Computed values

According to RPBE ΔSCF on r2SCAN+rVV10 geometries, a Cl atom (in Cl3Nb; bonded to Nb, and to Ni of the surface) of reacted NbCl5 (split into Cl3Nb (on Ni and Si), Cl (on Si) and Cl (on Ni and Si)) on NiSi(010) (clean surface, Pnma indexing, b = shortest axis) (coverage 0.89 × 10¹⁴ cm⁻²) (remark: its lab check passed, but had no case like this; the thin slab distorts; the surface is metastable, as it has a lower form; other products may be lower) has a BE(Cl 2p3/2) relative to the Fermi edge with single-line experimental calibration of 198.31 eV. According to HSE06 on r2SCAN geometries, an O atom (bonded to 4 In; 2.90 Å from the defect) at two interstitial H from a split H2 (charge 0; as one H on metal and a hydroxyl; the metals nearest to either H are In at 1.9 Å, In at 2.0 Å, In at 2.5 Å, In at 2.6 Å and In at 2.7 Å) in amorphous In-Ga-Zn oxide (In:Ga:Zn = 10:1:1) (remark: such values missed their lab check; a learned potential made the glass) has an oxygen-17 quadrupolar coupling C_Q of 3.84 MHz. According to LAK, LiIr3 (Imm2, No. 44) (remark: not checked against measurements) has a SF, summed over both spins of 38.9 Å⁻², an average Fermi velocity of 6.18 ×10⁵ m/s and a N(EF) of 0.620 states/(eV atom). According to DFT-PBEsol, H diffusion along the (10-12)[1-210] symmetric tilt grain boundary in hcp Ru (remark: the same calculation in r2SCAN missed its lab check) has an energy of substitutional H above the most favourable H configuration there of 1.38 eV and an interstitial H energy relative to the most stable H site there of 0.00 eV. According to DFT-r2SCAN, interstitial N next to a vacancy of Si in Pt2Si (I4/mmm) (in a hole beside the vacant site) (remark: not checked against measurements) has a formation energy relative to that of off-center N on Si's site of -0.55 eV, a formation energy relative to the most stable N site in the extreme Pt-rich limit, where a native defect has zero formation energy of 0.00 eV, a formation energy relative to the most stable N site in the extreme Si-rich limit, where a native defect has zero formation energy of 4.46 eV and a formation energy relative to the most stable N site, at the midpoint of the chemical potential range of 2.17 eV. At the HSE06 ΔSCF on r2SCAN geometries level, an O atom (neighbours In at 2.06 Å (which has 6 O), In at 2.09 Å (6 O), In at 2.12 Å (6 O); 3.69 Å from the defect) at an O vacancy holding one H (charge -1; as H on metal; the missing O was bonded to 2 In and 2 Zn; nearest metals Zn at 2.1 Å, Zn at 2.2 Å, In at 2.5 Å, In at 2.5 Å and In at 3.2 Å) in amorphous In-Zn oxide (In:Zn = 2:1) (remark: not checked against measurements; a learned potential made the glass; the structure isn't a minimum in HSE06; it may ionize in a larger cell; metals trap two of the electrons, and in HSE06 such forms are almost never as stable as charge +1; includes a lasting rearrangement of the glass; without the cell's charged background, about 0.2 eV higher per unit of positive charge) shows a ΔBE(O 1s) relative to the O mean in the defect-free film of -0.30 eV. According to DFT-PBEsol, the band of the rock of CH3 bonded to Si (mixed with the antisymmetric Si-C stretch of CH3 bonded to Si; the 2nd highest in wavenumber of 3 such; 2 modes per cell) at the reacting site before the step O-SiMe3* + AlCl3 → O-AlCl2* + SiMe3Cl (earlier: SiMe3(NMe2) binds at O-H and loses NMe2 as HNMe2) on (101) surface of α-cristobalite SiO2 with 4.9 Q³ silanols/nm² (in-plane cell area of 1.6 nm²) (remark: such values missed their lab check in r2SCAN+rVV10) has an intensity-weighted band center in the harmonic approximation of 740 cm-1. At the harmonic transition-state theory on optB88-vdW//rev-vdW-DF2 level, the reaction SiHCl2* → SiCl2* + H* on Si-terminated HfSi(210) (axes b < c < a) (remark: the same calculation in rev-vdW-DF2 missed its lab check on barriers) shows a log10 of the forward rate coefficient in s⁻¹ at 200 °C of 6.2, a log10 of the forward rate coefficient in s⁻¹ at 300 °C of 7.4, a log10 of the forward rate coefficient in s⁻¹ at 400 °C of 8.3 and a log10 kb (s⁻¹ per site, unit coverages) at 300 °C of 9.2. According to DD-r2SCAN, a P-for-Si substitution next to a La-for-Zr substitution in zirconium orthosilicate (ZrSiO4) (I41/amd, No. 141) (lowest formation energy configuration for each q) (remark: not checked against measurements) has a minimum principal component of the elastic dipole tensor for q = 0 (positive = expansive) of 19.5 eV, a P2 (q = 0), elastic dipole tensor eigenvalue with P1 ≤ P2 ≤ P3 (positive for expansion) of 23.9 eV and an elastic dipole tensor, max. principal value (q = 0, > 0 for expansion) of 24.2 eV. At the r2SCAN+rVV10 level, the band of the scissor of NH2 bonded to Si (2 modes per cell) at the reacting site after the step N-H* + Mo(NtBu)2(NMe2)2 → N-Mo(NtBu)2(NMe2)* + HNMe2 on β-Si3N4(0001) with 6.0 NH2 and 6.0 NH per nm² (1.5 nm² cell) (remark: such values missed their lab check in r2SCAN+rVV10; the product may have lower forms) shows an intensity-weighted band center in the harmonic approximation of 1534 cm-1 and a harmonic wavenumber ν̃ of the deuterated analogue (D instead of H) of 1149 cm-1. At the HISS + one-dimensional multiphonon theory with HSE06 coupling level, a C-for-O substitution in zinc(II) oxide (ZnO) (total magnetic moment 0 μB for q = +4 and 1 μB for q = +3) (remark: the same atoms are lower as another defect; one charge is never the lowest (negative U); an unsure charge correction; from an extrapolated curve; near or past the s-wave limit, so it only shows fast capture; such values missed their lab check badly, and real capture can be far faster) shows a σn(T = 300 K) for direct multiphonon capture of an electron at a defect of charge +4 of 4.4e-12 cm². At the PBE0-D3(BJ)//ωB97X-D3(BJ) level, the gas-phase formation of BBrCl2 and HCl from BCl3 and HBr by protonolysis shows an enthalpy change of the reaction at 298 K of 10.8 kJ/mol. At the optB86b-vdW on r2SCAN geometries level, Pt migration by the vacancy mechanism in VN (P-6m2) (on N's site, paired with a vacancy of N, rich limits set by the pure elements or spontaneous vacancies, ignoring other compounds) (remark: the same calculation in r2SCAN missed its lab check; may not be converged with the cell's size; an upper bound; diffusion in real samples may be far faster) shows an Ea for diffusion, equilibrium cv, V-rich of 3.54 eV and an Ea for diffusion, equilibrium cv, N-rich of 6.27 eV. According to HSE06 on r2SCAN geometries, an H atom (of a hydroxyl; nearest O at 0.984 and 1.70 Å; its O has Ga at 1.98 Å (which has 5 O), In at 2.11 Å (4 O)) at interstitial H (charge -1; as a hydroxyl; nearest metals Ga at 2.4 Å, In at 2.6 Å, Ga at 2.6 Å, Ga at 2.9 Å and In at 3.2 Å) in amorphous In-Ga oxide (In:Ga = 1:5) (remark: such values missed their lab check, which had only other elements; a learned potential made the glass; metals trap two of the electrons, and in HSE06 such forms are almost never as stable as charge +1; includes a lasting rearrangement of the glass) has an electric quadrupole coupling constant C_Q of the ²H nucleus of 0.230 MHz and a quadrupolar asymmetry of 0.08. At the DD-RSH-CAM level, a Si-for-Sn substitution in zinc orthostannate (Zn2SnO4) (P4122, No. 91) (remark: this charge state isn't settled) shows a Si–O nearest-neighbour bond length for charge +2 of 1.72 Å, a silicon displacement from the lattice site in the +2 charge state of 0.28 Å, a Si–O nearest-neighbour bond length for charge 0 of 1.78 Å and a silicon displacement from the lattice site in the 0 charge state of 0.02 Å. According to ωB97M-V//ωB97X-D3(BJ), the gas-phase formation of WH3Cl2 and HCl from WH2Cl3 and H2 by protonolysis (remark: this method missed its lab check on transition metals' reaction enthalpies; a structure keeps a stray imaginary mode; strong spin-orbit coupling is left out) has an enthalpy change of the reaction at 298 K of 89.4 kJ/mol, a ΔG_rxn (100 °C, 1 bar) of 83.5 kJ/mol, a ΔG_rxn (200 °C, 1 bar) of 81.6 kJ/mol, a ΔG_rxn (300 °C, 1 bar) of 79.8 kJ/mol and a ΔG_rxn (400 °C, 1 bar) of 78.0 kJ/mol. At the rev-vdW-DF2//r2SCAN+rVV10 level, a neutral Te atom on Si's site in clean Si(001)-2×1 at an in-plane strain of +3.0% (A = 2.51 nm² per surface cell) (remark: r2SCAN+rVV10 missed its lab check; includes a rearrangement of the surface; its electronic state is in doubt) shows a ΔE(9→top), negative when favorable of -2.82 eV, a segregation energy from the ninth to the second atomic layer, negative if favourable of -1.15 eV and an E(layer 4, under a dimer row) − E(layer 9) of -1.42 eV. At the RPBE on r2SCAN geometries level, an Os-for-Ti substitution in titanium monocarbide (TiC) (Fm-3m, No. 225) (remark: not checked against measurements) shows a defect formation energy of dissolved Os, chemical potentials fixed by bulk Os and bulk Ti of 3.04 eV. According to ωB97M-V//ωB97X-D3(BJ), the gas-phase dissociative ionization e⁻ + Mo(acac)3 → Mo(acac)2 + acac⁺ (rearranged) + 2 e⁻ (acac: acetylacetonato) (remark: not checked against measurements) has a thermochemical threshold at 0 K of 12.37 eV. According to rev-vdW-DF2, an ordered monolayer of the carboxylic acid C11H5F17O2 (R-COOH → RCOO* + ½ H2, R = 1H,1H,2H,2H-perfluorodecyl) on unmodified niobium (110) (surface density 2.61 molecules per nm², 1 in each cell) (remark: not checked against measurements; a carboxylate has bent over, and binds through its carbon too) has a monolayer formation energy per molecule from the uncoated substrate and the vapor (negative values favorable) of -3.83 eV and a ΔE_rxn per unit area (vs uncoated surface + gas, negative if exothermic) of -10.0 eV/nm². At the r2SCAN on r2SCAN+rVV10 geometries level, an N atom (in C2H6N; bonded to 2 C, and to Ti of the surface) of the adsorbed product of the step ZrCp(NMe2)3 → Zr(C5H5)(NMe2)2* + NMe2* on clean TiN(100) (coverage 0.86 × 10¹⁴ cm⁻²) (remark: the program warned about the relaxation's electronic state; the product may have lower forms; the hole is probably overscreened in this small cell) shows a Bader charge on N in the core-hole state, including the charge of the hole of -1.19 e and a number of electrons gained by the adsorbate on core-hole formation from Bader analysis, which overestimates the charge transfer of 0.60. According to rev-vdW-DF2, the band of the antisymmetric Si-C stretch of C bonded to four Si (mixed with the rock of SiH3 bonded to C; the lower in wavenumber of 2 such; 2 modes per cell) at the reacting site after the step Si2H6(g) → SiH3* + SiH3* (at the two atoms of one dimer (bare Si and bare C)) on Si(001)-2×1 with all other surface sites capped by H (in-plane cell area of 2.4 nm²) (remark: the product may have lower forms) has an average length of the stretching bonds of 1.983 Å. At the r2SCAN+rVV10 level, the band of the Hf-Cl stretch of Cl bonded to Hf (mixed with the motion of the slab's own bonds; 2 modes per cell) at the reacting site before the step HfCl3* → HfCl2* + Cl* (earlier: HfCl4 dissociates at its bond to Cl) on Al2O3(0001) (α phase, bare surface) (in-plane cell area of 1.4 nm²) (remark: other bonds also changed, which the equation doesn't show; less sure, as it couples to atoms that were held) shows a relative weight of the specified vibration in the band of 42 %. At the DFT-r2SCAN level, tantalum trialuminide (TaAl3) (I4/mmm, No. 139) (D022 structure, uniaxial tension along [100] at a constant hydrostatic pressure of 4 GPa, all other stress components relaxed, stress and strain measured from the hydrostatic state) shows a length of the most stretched Ta–Al bond at 0% tensile strain of 2.835 Å, a length of the most stretched Ta–Al bond at 1% tensile strain of 2.847 Å, a length of the most stretched Ta–Al bond at 2.5% tensile strain of 2.865 Å, a length of the most stretched Ta–Al bond at 5% tensile strain of 2.895 Å, a length of the most stretched Ta–Al bond at 7.5% tensile strain of 2.930 Å and a length of the most stretched Ta–Al bond at 10% tensile strain of 2.965 Å. At the transition-state theory with Eckart tunneling on r2SCAN-D4//ωB97X-D3(BJ) level, the gas-phase ligand exchange MoH(O)2Cl + AlH3 → MoH2(O)2 + AlH2Cl (remark: not checked against measurements; in ωB97M-V at 300 °C it's limited by collisions, so only an upper bound; one step's saddle wasn't found in DFT; overstated, as the saddle lies below the reactants; the pair may be trapped as a complex) shows a log10 of the high-pressure-limit rate constant (cm³ molecule⁻¹ s⁻¹) at 100 °C of -9.4, a log10 of the high-pressure-limit rate constant (cm³ molecule⁻¹ s⁻¹) at 200 °C of -9.3, a log10 of the high-pressure-limit rate constant (cm³ molecule⁻¹ s⁻¹) at 300 °C of -9.3 and a log10 of the high-pressure-limit rate constant (cm³ molecule⁻¹ s⁻¹) at 400 °C of -9.3. At the ωB97M-V//r2SCAN+rVV10 level, the etch step *TiF + *O + HF(g) + HF(g) → *TiF-F + *O-H + HF(g) (HF splitting its H-F bond over TiF and O, with a second HF as the proton's relay) on fluorinated anatase TiO2 (001) surface bearing 4.7 terminal F/nm² (surface area of 1.28 nm² per cell) (remark: not checked against measurements; a higher saddle may lie on the way; the saddle covers only a later part of the step) shows an activation energy from an intermediate of 0.43 eV, a ΔETS (relative to the separated reactants) of -0.81 eV and an effective barrier including desorption, defined as the largest rise from any state to a later state of 0.68 eV. At the r2SCAN on HSE06 geometries level, a Hf-for-Al substitution next to a Ca-for-Al substitution in aluminum nitride (AlN) (charge -1, spin 1/2, about C1 symmetry, nucleus: Al with 4 N at 1.87 to 1.90 Å, 5.33 Å from the atom with the most spin) (remark: the isotropic part lacks core polarization) shows an a_iso(²⁷Al) of 32.4 MHz and a b(²⁷Al) = (A∥ − A_iso)/2 of 1.28 MHz. At the RPBE//rev-vdW-DF2 level, SiCl2N(CH3)2(ads) → SiClN(CH3)2(ads) + Cl(ads) on CoSi2(110) with mixed Co/Si termination (remark: not checked against measurements) shows a reaction energy with each species adsorbed separately of 0.21 eV. At the HSE06 ΔSCF on r2SCAN+rVV10 geometries level, a C atom (in C6H16HfN2; bonded to 3 H and C; 0.6 Å below the adsorbate-free surface's top heavy atom) of the adsorbed product of the step O-H* + O-Hf(NEtMe)3* → (O)2Hf(NEtMe)2* + HNEtMe (earlier: Hf(NEtMe)4 binds at O-H and loses NEtMe as HNEtMe) on amorphous InGaZnO4 with 6.9 OH per nm² (coverage 0.86 per nm²) (remark: not checked against measurements; one small patch, and a learned potential made the glass; the surface is metastable, as it has a lower form; the product may have lower forms) shows a C 1s binding energy shift relative to C bonded to 3 H and one C in gas-phase Hf(NEtMe)4 of -0.45 eV. According to harmonic transition-state theory on rev-vdW-DF2, CH2CHCC(ads) → CHCHCC(ads) + H(ads) on the Rh(100) surface (remark: this method missed its lab check on barriers) has a log10 of the forward rate coefficient in s⁻¹ at 200 °C of 9.8, a log10 of the forward rate coefficient in s⁻¹ at 300 °C of 10.4, a log10 of the forward rate coefficient in s⁻¹ at 400 °C of 10.8 and a log10 kb (s⁻¹ per site, unit coverages) at 300 °C of 8.7. At the rev-vdW-DF2 level, the reaction Ir(cod)(Cp)* → Ir(Cp)* + cod* on Ir(211) precovered with 5.5 H per nm² (1.82 nm² cell, cod: 1,5-cyclooctadiene) (remark: this method missed its lab check on clean surfaces' barriers; an adsorbate's ring lies on the surface, and has nearly left its metal; the barrier may be far too high, as the path may not begin at the reactant's lowest pose; DFT didn't follow the whole path) shows an activation barrier relative to the adsorbed reactant of 1.77 eV. At the r2SCAN+rVV10 level, the reaction S-S + H2O → S-OH + H-S of one molecule with one S-S bond in vitreous GeS2 (reacting bond 2.06 Å long, chosen for a low transition-state energy, attacked atom S bonded to 1 S and 1 Ge, leaving atom S bonded to 1 S and 1 Ge, angle 106° to the bond) (remark: a learned potential made the glass; other bonds change too) shows a zero-point vibrational energy (ZPVE) correction to the saddle-point energy relative to the free molecule and the gas-free glass of 0.05 eV.